Computed values

RhSiP in No. 216, element: Rh by r²SCAN => average screening-induced shift of the rhodium 3d5/2 level 0.55 eV
YRh2Si2 in No. 139, element: Rh by r²SCAN => average screening-induced shift of the rhodium 3d5/2 level 0.36 eV